Calculated properties

ωB97M-V//PBE0-D3(BJ) run on gas-phase reaction ZnMe(O2CH) → ZnMe + O2CH (remark: not checked against measurements) finished: bond dissociation enthalpy at 298 K = 452.0 kJ/mol, Gibbs energy of reaction at 298 K and 1 bar = 405 kJ/mol, Gibbs energy of reaction at 500 K and 1 bar = 371 kJ/mol, Gibbs energy of reaction at 700 K and 1 bar = 337 kJ/mol
ωB97M(2)//PBE0-D3(BJ) run on gas-phase reaction SeHEt → SeH2 + C2H4 (remark: not checked against measurements) finished: activation enthalpy at 298 K (one step) = 267.3 kJ/mol